Calculated properties

PBEsol gives titanium vanadium oxide (Ti₃VO₈) (No. 12) (under uniaxial strain of +3% in the [010] direction) a net spin moment of 0.08 μ_B/atom.
PBE predicts that TiBrCl (No. 216) has a net spin moment of 0.67 μ_B/atom.
PBEsol predicts that lithium cobalt tin sulfide (Li₂CoSnS₄) (No. 42) has a net spin moment of 0.00 μ_B/atom.
PBEsol gives SrCaRu2O6 (I-42m) (at 4 GPa) a net spin moment of 0.30 μ_B/atom.
rev-vdW-DF2 predicts that MnBN₂ (No. 164) (external pressure of 8 GPa) has a net spin moment of 0.08 μ_B/atom.
PBE predicts that titanium silicide (TiSi₂) (No. 225) has a net spin moment of 0.11 μ_B/atom.
PBE0 predicts that MnPS3 (C2/m) (+5.4% shear strain between [010] and [100]) has a net spin moment of 0.00 μ_B/atom.
PBE gives gold vanadium oxide (AuVO₂) (No. 166) a net spin moment of 0.27 μ_B/atom.